crystal  system  theory  remark  result
Ru at the CSL interface of Ir(111) with two graphene layers  1 solute atom/0.83 nm², supercell matching 13:16 surface cells, rotation θ = 13.9°, ε(graphene) = -0.5%, -0.5%  r2SCAN+rVV10  not checked against measurements; an idealized interface, with no sites tried inside the graphene  solute binding energy at the most stable site relative to a substitutional site in bulk Ir, negative if bound -0.11 eV
Co-segregated Ir(111)/Ti(0001) coincidence interface  Ir site, d = 1.2 Å from interface, 1.02 nm²/solute atom, surface cells 16:13, twist θ = 13.9°, ε(Ti) = 2.7% and 2.7%  r2SCAN  not checked against measurements; an idealized interface, with no sites tried inside the Ti; the interface's composition is only metastable; a lower structure may exist  E_seg vs. substitutional solute in bulk Ir (E_seg < 0: segregation favored) 0.06 eV
In at the Σ5 (310)[001] symmetric tilt grain boundary in fcc Ir  one solute atom per 0.94 nm²  PBEsol  the same calculation in r2SCAN missed its lab check  solute binding energy at the most stable site relative to a substitutional site in bulk Ir, negative if bound -1.24 eV
interfacial Mo in the Ir(111)/SiO2(0001) coincidence interface (crystalline SiO2, α-quartz structure, O-terminated)  one solute per 0.83 nm² of interface, lattice-matched at 13:4 surface cells with a 13.9° twist, mismatch strain of -0.4% and -0.4% taken up by SiO2  r2SCAN  not checked against measurements; an idealized interface, with no sites tried inside the SiO2; the partner has distorted  solute binding energy at the most stable site relative to a substitutional site in bulk Ir, negative if bound -1.23 eV
Mg at the coincidence interface of Ir(111) with Si-terminated 3C-SiC(111)  one solute atom per 0.77 nm², matched at 4:3 surface cells, rotated by 30°, SiC strained by 1.9% and 1.9%  RPBE  not checked against measurements; an idealized interface, with no sites tried inside the SiC  solute binding energy at the most stable site relative to a substitutional site in bulk Ir, negative if bound -0.58 eV